| crystal | space group | case | method | cell volume per atom [Å^3/atom] |
|---|---|---|---|---|
| B5N3PAs | Imm2, no. 44 | - | DFT (r2SCAN) | 8.3 |
| NbCu4 | I4/m, no. 87 | - | PET-OMat-S (machine-learned potential) | 13.2 |
| Cs3AuC4N4 | R3c, no. 161 | - | vdW-DF3-opt2 | 24.2 |
| ZrVAg | P4/nmm, no. 129 | under 5 GPa | r²SCAN-L | 17.3 |
| Cu2CoCrO4 | C2/m, no. 12 | (001) plane strained biaxially by +1.2% | PET-OMat-S (machine-learned potential) | 11.0 |
| La2CuGeAl6 | P4mm, no. 99 | - | WC | 19.8 |
| Ni2Si3 | P63/mmc, no. 194 | - | DFT (r2SCAN) | 12.8 |
| Li2ZnBr2Cl2 | Cmm2, no. 35 | - | vdW-DF-cx | 25.3 |
| NaO2F2 | C2/m | - | hybrid DFT (HSE06) | 13.0 |
| K2FeGeTe4 | I-42m | -1% uniaxial strain along [001] | M06-SX | 32.6 |
| InAl4P2N3 | R3m, no. 160 | - | DFT (PBEsol) | 15.0 |
| Hf2GaP | P63/mmc | - | DFT (PBEsol) | 18.6 |
| ordered TaGe0.5Si1.5 | P4/nmm, no. 129 | - | r²SCAN+D3(BJ)-ATM+SOC | 14.7 |
| Sn2Ge4SiC | Fmm2, no. 42 | +1.6% uniaxial strain parallel to [001] | DFT (r2SCAN) | 22.1 |
| WNb2Al | P4/mmm, no. 123 | - | hybrid DFT (HSE06) | 16.8 |
| ScLa2Ga3 | P4/mmm, no. 123 | - | hybrid DFT (HSE06) | 24.0 |
| Cd2ZnSeTe2 | I-4m2, no. 119 | - | r²SCAN+D3(BJ)-ATM | 30.4 |
| L21 ZrPd2Al | - | (001) plane strained biaxially by +3% | MACE-MPA-0 (machine-learned potential) | 17.1 |
| Ba4LiZn | P4/mmm, no. 123 | - | PET-OMat-S (machine-learned potential) | 46.3 |
| IrSbTe | Pmn21, no. 31 | - | DFT (PBEsol) | 22.8 |
| Mo6IrCu | P4/mmm | - | DFT (LDA) | 14.3 |
| Ti2Co3Al | R-3m, no. 166 | - | MS-B86bl | 12.6 |
| TaMo2SiC4 | P3m1 | - | DFT (PBEsol) | 12.3 |
| PdIn2 | I4/mcm | - | HSE12s | 20.6 |